First-principles data

* Al1 In1 P1 Sb1 (Cm): HSE06 hybrid DFT formation energy referenced to the Cm phases of Al2PSb and In2PSb -2.530 meV per atom